When trigonal InB₂P₃ (P3m1) is calculated with HSE (remark: without LO-TO splitting), the highest phonon wavenumber at q = 0 (without LO–TO splitting) is 848 cm^-1.
When K2VI3F (Immm) is calculated with HSE, the frequency of the lowest Γ-point optical mode (negative values denote imaginary frequencies) is 34.46 cm^-1.
We ran GGA-PBEsol on trigonal Cu₈Ru₃Ni (P3̄m1) (remark: without LO-TO splitting) and found that its highest phonon wavenumber at q = 0 (without LO–TO splitting) is 266 cm^-1.
We ran r²SCAN on orthorhombic FeP (Cmcm) and found that its calculated density is 6.607 g cm⁻³, its average nearest-neighbour interatomic distance is 2.338 Å, its a is 2.697 Å, its lattice parameter b is 8.514 Å, its lattice constant c is 3.801 Å and its mean bond length between the Fe site and its 7 nearest neighbours is 2.346 Å. Measurements on FeP (orthorhombic, Pnma) find a density of 6.07 g/cm³.
When rock-salt BaO (Fm3̄m) (+2.4% uniaxial deformation along [001], cell otherwise fixed) is calculated with SevenNet-0 (machine-learned potential), the E_strain is 4.026 meV atom⁻¹ and the uniaxial stress (tension positive) is 2.326 GPa.
When tetragonal K₂CsPO₄ (I4̄2m) (pressure: 5 GPa) is calculated with HSE, the calculated VBM–CBM gap is 6.15 eV.
When tetragonal TiTlAuAg₂S₄ (P4̄2m) is calculated with vdW-DF-cx, the CBM effective mass is 0.99 m_e.
We ran PET-MAD-S 1.6 (machine-learned potential) on tetragonal Al₄GaAs₄Sb (I4̄m2) and found that its atomic volume is 24.2 Å^3/atom.
We ran r²SCAN on rhombohedral SnNiF₆ (R3̄) (pressure: 2.5 GPa) and found that its frequency of the lowest Γ-point optical mode (negative values denote imaginary frequencies) is 158.1 cm^-1.
When TaNbInC (P-3m1) is calculated with rev-vdW-DF2, the atomic volume is 15.7 Å^3/atom.
When orthorhombic SrPb₂S₃ (Immm) is calculated with r²SCAN+rVV10, the atomic volume is 26.6 Å^3/atom.
We ran r²SCAN on rhombohedral AlGaAsSb (R3m) and found that its atomic volume is 25.9 Å^3/atom.